α-cristobalite SiO2(101) surface with a single-silanol density of 4.9 nm⁻², reaction O-H* + MoOCl4 → O-MoCl4(OH)* (addition across a double bond), 1.63 nm² simulation cell | transition-state theory on rev-vdW-DF2//r2SCAN+rVV10 (remark: not checked against measurements; a higher saddle may lie on the way) | log10 of the rate of crossing the barrier in s⁻¹ (from the gas at 1 Torr, per free site, 100 °C): -4.7 | log10 of the rate of crossing the barrier in s⁻¹ (from the gas at 1 Torr, per free site, 200 °C): -3.7 | log10 of the rate of crossing the barrier in s⁻¹ (from the gas at 1 Torr, per free site, 300 °C): -3.1 | log10 of the rate of crossing the barrier in s⁻¹ (from the gas at 1 Torr, per free site, 400 °C): -2.6 | log10 of the rate constant of crossing the barrier in s⁻¹ (from the adsorbed state, 100 °C): -1.4 | log10 of the rate constant of crossing the barrier in s⁻¹ (from the adsorbed state, 200 °C): 1.5
clean Si(111)-2×2 with adatoms, reaction Si2H6(g) → Si2H5* + H* (dissociative adsorption; Si2H5 goes to the Si rest atom and H to the Si adatom) at an adatom and the nearest rest atom (bare Si and bare Si), 1.54 nm² cell | transition-state theory on r2SCAN+rVV10 (remark: this method missed its lab check on barriers; a lower path may exist) | log10 of the rate of crossing the barrier in s⁻¹ (from the gas at 1 Torr, per free site, 400 °C): -0.2 | log10 of the rate of crossing the barrier in s⁻¹ (from the gas at 1 Torr, per free site, 600 °C): 0.4 | log10 of the rate of crossing the barrier in s⁻¹ (from the gas at 1 Torr, per free site, 800 °C): 0.8 | log10 of the rate of crossing the barrier in s⁻¹ (from the gas at 1 Torr, per free site, 1000 °C): 1.1 | log10 of the rate constant of crossing the barrier in s⁻¹ (from the adsorbed state, 400 °C): 7.7 | log10 of the rate constant of crossing the barrier in s⁻¹ (from the adsorbed state, 600 °C): 8.7
Cl-covered Si(001)-2×1, reaction SiH4(g) + Cl* → SiH3* + HCl(g) (exchange with a surface group; the two bonds swap partners) at a surface Ge atom next to Ge, 2.36 nm² cell | transition-state theory on r2SCAN+rVV10 (remark: not checked against measurements; other bonds change too) | log10 of the rate of crossing the barrier in s⁻¹ (from the gas at 1 Torr, per free site, 400 °C): -8.1 | log10 of the rate of crossing the barrier in s⁻¹ (from the gas at 1 Torr, per free site, 600 °C): -5.5 | log10 of the rate of crossing the barrier in s⁻¹ (from the gas at 1 Torr, per free site, 800 °C): -3.8 | log10 of the rate of crossing the barrier in s⁻¹ (from the gas at 1 Torr, per free site, 1000 °C): -2.6
β-Si3N4(0001) surface with 6.0 NH2/nm² and 6.0 NH/nm², reaction N-Si(SiCl3)Cl2* + H → N-Si(SiCl3)Cl* + HCl (ligand's removal by a hydrogen atom; following N-H* + Si2Cl6 → N-Si(SiCl3)Cl2* + HCl; the grafted Si is bonded to one NH of the surface; SiCl3 = trichlorosilyl), 1.50 nm² simulation cell | transition-state theory on ωB97M-V//r2SCAN+rVV10 (remark: not checked against measurements) | log10 of the rate of crossing the barrier in s⁻¹ (from the gas at 1 Torr, per free site, 100 °C): -6.0 | log10 of the rate of crossing the barrier in s⁻¹ (from the gas at 1 Torr, per free site, 200 °C): -3.6 | log10 of the rate of crossing the barrier in s⁻¹ (from the gas at 1 Torr, per free site, 300 °C): -2.0 | log10 of the rate of crossing the barrier in s⁻¹ (from the gas at 1 Torr, per free site, 400 °C): -0.9
otherwise H-covered Ge(110), reaction SiCl4(g) → SiCl3* + Cl* (dissociative adsorption) at two bonded surface atoms (bare Ge and bare Ge), 1.36 nm² cell | transition-state theory on r2SCAN+rVV10 (remark: this method missed its lab check on barriers) | log10 of the rate of crossing the barrier in s⁻¹ (from the gas at 1 Torr, per free site, 300 °C): -1.5 | log10 of the rate of crossing the barrier in s⁻¹ (from the gas at 1 Torr, per free site, 400 °C): -1.1 | log10 of the rate of crossing the barrier in s⁻¹ (from the gas at 1 Torr, per free site, 500 °C): -0.8 | log10 of the rate constant of crossing the barrier in s⁻¹ (from the adsorbed state, 300 °C): 6.6 | log10 of the rate constant of crossing the barrier in s⁻¹ (from the adsorbed state, 400 °C): 7.3 | log10 of the rate constant of crossing the barrier in s⁻¹ (from the adsorbed state, 500 °C): 7.9
am-Al2O3 with 7.2 F per nm² of surface, ligand transfer F* + Hhfac → hfac* + HF, which hands hfac to a top Al atom (originally bonded to 2 O and 2 F), in-plane supercell area: 1.11 nm2 | transition-state theory on r2SCAN+rVV10 (remark: this method missed its lab check on barriers; a lower path may exist; one patch of a glass that a learned potential made; the barrier may be largely the molecule's release from another site; the surface is metastable, as it has a lower form) | log10 of the rate of crossing the barrier in s⁻¹ (from the gas at 1 Torr, per free site, 250 °C): 0.5 | log10 of the rate of crossing the barrier in s⁻¹ (from the gas at 1 Torr, per free site, 350 °C): 0.3 | log10 of the rate constant of crossing the barrier in s⁻¹ (from the adsorbed state, 150 °C): -1.5 | log10 of the rate constant of crossing the barrier in s⁻¹ (from the adsorbed state, 250 °C): 1.2 | log10 of the rate constant of crossing the barrier in s⁻¹ (from the adsorbed state, 350 °C): 3.1